| Compound | Case | Functional | Remark | Position of the +1/0 charge transition level relative to the valence-band maximum of 4H-SiC [eV] |
|---|---|---|---|---|
| Si vacancy near the interface of SiO₂ on the (1-100) face of 4H-SiC | site coordinated to 4 C in the 4H-SiC layer, at a distance of 1.9 Å from interface 1 | HISS | one site in one model; the defect moves or rebonds away from this site; its rebonding leaves an atom further out short of a bond; a broken-symmetry spin state; the same calculation in HSE06 missed its lab check | 2.16 |